| crystal | space group | system | method | remark | result |
|---|---|---|---|---|---|
| hexagonal InYO₃ | P6₃cm | point defect Pt(In), 1/6 substitution | DFT-HSE06 | - | lattice parameter a 6.345 angstrom; c 12.08 angstrom; ⟨d⟩ from the doped site to its 5 NNs 2.149 angstrom; ΔV_atom/V_atom 0.077 % |
| Ga₆RhSr | P4/mmm | point defect v(Ga) (q = 0) (5-fold site), supercell size: 32 atoms, reference: pure elements | DFT-r2SCAN | - | energy of formation 1.31 eV |
| akimotoite (MgSiO3) | R-3 | Ga substituting for Si, 1 in 8 | rVV10 | - | total magnetic moment per cell 0.999 μ_B; largest on-site spin moment 0.092 μ_B |
| MgZr3Ir2NiGa2 | Amm2 | - | DFT (LDA) | doubtful: it includes the strain energy of another functional's geometry | ΔE_f -0.71 eV atom⁻¹ |
| Co₈Si | I4/mmm | (110) face, 5.2 Å thin film | DFT-PBEsol | - | calculated E_g 0.00 eV |
| NiHfSi | R3̄m | (101̄1) face, 10.5 Å thin film | MACE-MPA-0 (machine-learned potential) | - | γ_surf 1.83 J m⁻² |
| HgCd₂O₃ | R3̄m | (101̄0) face, 3.9 Å thin film | DFT-PBEsol | - | calculated E_g 0.00 eV |
| FeCo2Al3 | P4/mmm | - | GAM | - | DOS within ~0.2 eV of E_F 0.625 states/eV per atom; spin polarization near the Fermi level -57.18 %; largest on-site spin moment 0.932 μ_B |
| Ti5C3Si2 | R-3m | - | DFT (LDA) | - | DOS within ~0.4 eV of E_F 0.333 states/eV per atom |
| Zn₂Hg₃SeTe₄ | Imm2 | (010) face, 4.4 Å thin film | DFT-HSE06 | - | average nearest-neighbor distance ⟨d_NN⟩ 2.620 angstrom; z_max − z_min of the slab's atomic positions 2.989 angstrom; shortest interatomic distance 2.515 angstrom |
| CaLaSe2 | I41/amd | (001) surface, 8.9 Å film | r2SCAN+SOC | doubtful: it includes the strain energy of another functional's geometry | γ_surf 0.50 J m⁻² |
| Pd₃CaS₄ | Pm3̄n | point defect v(Ca) (q = 0), calculated in a cell of 32 atoms | DFT-r2SCAN | doubtful: the moment doesn't fit the electron count, so bands are partly filled on this k-mesh | total magnetic moment per cell 1.335 μ_B; largest on-site spin moment 0.076 μ_B |
| LaScLu2S6 | Pmn21 | - | DFT-r2SCAN | - | hole eff. mass (directional harmonic avg.) 0.643 m₀; energy of mixing ΔE_mix (reference states: LaLuS₃ and ScLuS₃, both in space group Pnma) 6.959 meV per atom |
| Ti5Mo | Cmmm | - | RPA@r2SCAN | - | ΔE_f 0.02 eV atom⁻¹ |
| Fr₂N₂Br | C2/m | (010) face, 7.4 Å thin film | DFT-r2SCAN | - | DOS within ~0.2 eV of E_F 0.552 states/eV per atom |
| Sc₆Te₅BrS₆ | P1̄ | dopants far apart | DFT-r2SCAN | doubtful | E(pair) − E(isolated defects) -0.139 eV |
| Al₂Ag₂Y | Cmme | point defect In(Al) (5-fold site), 1/12 substitution | DFT-r2SCAN | - | substitution energy 0.26 eV |
| CdZnIn4O8 | C2/m | neutral In vacancy (6-fold site), 28-atom cell, from the pure elements | DFT-PBEsol | - | energy of formation 8.25 eV |
| Zn₃LiRu₂Zr₆ | I4mm | - | PET-OMAD-S (machine-learned potential) | - | polycrystalline shear wave velocity 2.358 km s⁻¹; Debye temperature derived from elastic moduli 303.4 K |
| eta-Mn₃N₂ | - | (110) face, 4.0 Å thin film | DFT-r2SCAN | not the ground state | work function 3.74 eV |
| ZnAl4As4Se | R3m | - | rSCAN | - | electron band mass 0.34 m₀ |
| θ-TaN | - | point defect Ga(Ta), 1/18 substitution | SG4 | - | DOS within ~0.4 eV of E_F 0.249 states/eV per atom |
| MgSnZn2O4 | Cm | - | HISS | - | calculated max. energy gap near E_F 2.747 eV; calculated energy gap between occupied and unoccupied states 2.747 eV |
| Ga3AlN3As | Pm | In substituting for Ga (site 4 of 6), 1 in 12 | DFT-r2SCAN | - | DOS within ~0.4 eV of E_F 0.043 states/eV per atom |